Task: estimate the PBEsol ΔSCF on r²SCAN+rVV10 geometries result for a Xe atom (no bond to the surface) of reacted XeF2 (split into Xe (with no bond to the surface), F (on Ge) and F (on Si)) on Si0.5Ge0.5(100) with Si–OH and Ge–H on every dimer, alternating sides along the dimer row (θ = 0.82 nm⁻²) (remark: its lab check passed, but had no case like this; one random arrangement of the alloy; other products may be lower).
Answer: Xe 3d5/2 core-level binding energy (CLBE, from the surface's pre-adsorption vacuum level, aligned to one measured peak) 675.32 eV